- trigonal Bi$_{10}$Ge$_3$Se$_2$Te$_{21}$ in No. 143, near configuration: rVV10 (remark: doubtful: the cell, or its vacuum, may be too small for this result) interaction energy of the pair (negative for attraction) -0.328 eV